Calculated properties

MgO, point defect C_O, charge state 0, 2 unpaired spins, defect concentration 1e20 cm⁻³; r2SCAN + T-matrix and Boltzmann transport (remark: this method missed its lab check; leaves out scattering by the defect's spin or reorientation; the change in the bonds probably reaches beyond the atoms calculated); phonon thermal conductivity degradation (T = 300 K) 16 %; 1/κ_defective − 1/κ_pristine at 300 K 3.7 m K/kW
Ag in Fm-3m, atomic S_ads on the (111) face, fcc-site S* at the step with bonds to 2 Ag(edge) and 1 Ag(terrace), 1 S* per 8.6 Å of close-packed B step (triangular microfacet), unreconstructed vicinal (332), 13.2 Å terraces; GGA-PBEsol (remark: converged only to about 0.04 eV); change in work function (Φ − Φ_clean) 0.45 eV